Simulation summary

hexagonal gallium mononitride, pair made of manganese at the gallium position and the beryllium interstitial, charge +1, spin 5/2, about Cs symmetry, nucleus: Mn with 4 N at 1.97 to 2.18 Å and 1 Be at 2.28 Å, part of the defect and with the most spin
functional: r2SCAN on HSE06 geometries
Voronoi spin population of the atom: 4.421 electrons

gaseous Y(allyl)3, name: tris(allyl)yttrium
functional: binary-encounter-Bethe (BEB) theory on Hartree-Fock orbitals with an ωB97M-V threshold
remark: not checked against measurements
Maxwellian EII rate coefficient at kT_e = 2 eV: 1.7e-15 m³/s
Maxwellian EII rate coefficient at kT_e = 3 eV: 9.4e-15 m³/s
Maxwellian EII rate coefficient at kT_e = 5 eV: 4.7e-14 m³/s
Maxwellian EII rate coefficient at kT_e = 10 eV: 2.1e-13 m³/s

the reaction Mo((CH3)3CN)2(N(CH3)2)2* → Mo((CH3)3CN)2(N(CH3)2)* + N(CH3)2* on Mo(110) precovered with 14.3 Zn per nm², 1.75 nm² cell
functional: optB88-vdW//rev-vdW-DF2
remark: the same calculation in rev-vdW-DF2 missed its lab check on clean surfaces' barriers; DFT didn't follow the whole path; it binds differently on the clean surface
transition-state energy relative to that on the clean surface, both referenced to the gas phase: 3.27 eV

4H-carborundum, pair made of arsenic at the silicon position and magnesium at the silicon position, 4H polytype, charge +1, spin 1, on the hexagonal site of Si and the quasi-cubic site of Si, about Cs symmetry, nucleus: Mg with 4 C at 2.07 to 2.13 Å, part of the defect, 2.13 Å from the atom with the most spin
functional: PBEsol on HSE06 geometries
remark: the isotropic part lacks core polarization
A_iso(²⁵Mg): 2.38 MHz
anisotropic ²⁵Mg hyperfine coupling constant b (A∥ = a + 2b): 1.30 MHz

MgZnSe2 (No. 115), calcium at the magnesium position, ordered phase of the alloy
functional: r2SCAN+rVV10 with HSE06 band edges
only stable charge state: 0.00 e

amorphous In-Ga-O with In:Ga = 1:5, O atom (bonded to 3 Ga; 3.19 Å from the defect) at an O vacancy (charge +2; the missing O was bonded to 1 In and 2 Ga; nearest metals Ga at 2.1 Å, Ga at 2.4 Å, In at 2.5 Å, Ga at 3.6 Å and Ga at 3.6 Å)
functional: HSE06 on r2SCAN geometries
remark: such values missed their lab check; a learned potential made the glass; includes a lasting rearrangement of the glass; the sign means little, as η is near 1
¹⁷O C_Q: 5.37 MHz

initially bare c-TaN(100), with 7.8 N per nm² each exchanged for 2 O, removal of one surface atom as TaO(g), A = 0.77 nm² per surface cell
functional: r2SCAN+rVV10
remark: not checked against measurements; a rebuilt layer, which a real surface needn't reach; an upper bound; r2SCAN+rVV10's magnetism here may be an artefact; the slab may be too thin; the starting surface has a lower form
energy of removal at the most favourable site found, using surface ligands where any are needed: 7.41 eV

diffusion of the substitutional Cr–Al-vacancy pair along the Σ3 (111)[1-10] STGB of CsCl-type IrAl
functional: r2SCAN meta-GGA
remark: not checked against measurements
migration barrier E_m, [1-10] direction: 1.36 eV
migration barrier E_m, [11-2] direction: 1.36 eV
excess migration barrier over bulk for the easiest direction: -2.20 eV
migration barrier in the easiest direction minus the bulk's, plus the segregation energy: -0.69 eV

Al(CH3CH(CH3)O)(CH3)2(g) + HBr(g) → Al(CH3)2Br(g) + CH3CH(CH3)OH(g)
functional: collision theory for hard spheres 5 Å across
remark: not checked against measurements; no saddle was found, and the real rate may be far lower
upper bound on log10 k_HPL at 100 °C (k in cm³/molecule/s): -9.5
upper bound on log10 k_HPL at 200 °C (k in cm³/molecule/s): -9.4
upper bound on log10 k_HPL at 300 °C (k in cm³/molecule/s): -9.4
upper bound on log10 k_HPL at 400 °C (k in cm³/molecule/s): -9.4

bare tetragonal SrTiO3(001), TiO2-ended, ordered monolayer of the alcohol C18H38O (R-OH → RO* + H*, R = octadecyl, H* on a surface anion), molecular coverage 3.3 nm⁻², 1 per periodic cell
functional: rev-vdW-DF2
remark: this kind of calculation missed its lab check; such changes were mostly too negative
ΔWF upon coating (vacuum-level offset, band bending not included): -0.68 eV

a free-standing (111) film of 6 cation layers cut from polar orthorhombic (Pca21) ZrO2, polar axis c, with 1 × (OH⁻ added on the positive face and H⁺ added on the negative face), doped with 2 Y for Zr and 1 O vacancy per 46 Å² cell, dopants in the outermost cation layer at the polarization's negative face
functional: PBEsol on r2SCAN+rVV10 geometries
remark: not checked against measurements; includes a lasting rearrangement of the host
solution energy with chemical potentials set by bixbyite-type Y2O3 and m-ZrO2: -0.407 eV per Y

gas-phase dissociative ionization e⁻ + Pt(CO)2(NCMe) → Pt(CO)2 + MeCN⁺ + 2 e⁻, NCMe: acetonitrile
functional: ωB97M-V//ωB97X-D3(BJ)
remark: not checked against measurements
0 K thermochemical threshold energy: 12.29 eV